DFT results

RbKAgAs (space group P2₁/m) by HSE -> calculated energy band gap 1.8 eV
RbSc(CO₃)₂ (space group C2/c) by HSE -> calculated energy band gap 5.7 eV
La2Rh2Sn (space group P4/mbm) by r²SCAN -> calculated energy band gap 0.0 eV
Ba₂InTcO₆ (space group Fm3̄m) by HSE -> calculated energy band gap 1.1 eV
Zn₂Ni₉O₁₃ (space group C2/m) by r2SCAN+U -> calculated energy band gap 0.0 eV
KCrV₂O₇ (space group P2/c) by HSE -> calculated energy band gap 3.1 eV
SrNi(CN)₄·5H₂O (space group C2/m) by HSE -> calculated energy band gap 3.8 eV
BaPd₂SbP (space group I4/mmm) by HSE -> calculated energy band gap 0.0 eV
MgPaUO₆ (space group P3̄1c) by HSE -> calculated energy band gap 3.7 eV
Y₂GeTe (space group R3̄m) by HSE -> calculated energy band gap 0.0 eV
SrCo(SO₄)₂ (space group R3̄) by r2SCAN+U -> calculated energy band gap 3.9 eV
C6H10N4O4 (space group P-1) by HSE -> calculated energy band gap 5.0 eV
TaSe (space group R3̄m) by HSE -> calculated energy band gap 0.0 eV
G-phase Ta₆Co₁₆Si₇ by r²SCAN -> calculated energy band gap 0.0 eV
Sc3AuC2 (space group P63/mmc) by HSE -> calculated energy band gap 0.2 eV
Sr₂CeThAs₄ (space group P2/m) by HSE -> calculated energy band gap 0.9 eV
Ta₂Ir₂GaSb (space group I4̄2d) by HSE -> calculated energy band gap 1.4 eV
Ga₅As₃Te₃ (space group Pmm2) by r2SCAN+rVV10 -> calculated energy band gap 0.0 eV
CsLiHfSe₃ (space group Cmcm) by HSE -> calculated energy band gap 1.9 eV
Rb₂K₂O(NO₂)₂ (space group Immm) by r²SCAN -> calculated energy band gap 0.1 eV
TiNbIn (space group P63/mmc) by r²SCAN -> calculated energy band gap 0.0 eV
C₂₆H₁₀N₄S₄ (space group P1̄) by HSE -> calculated energy band gap 0.9 eV
Pd₅Ag₂Au₂ (space group P1̄) by r²SCAN -> calculated energy band gap 0.0 eV
KYSe₂ (space group R3̄m) by HSE -> calculated energy band gap 2.8 eV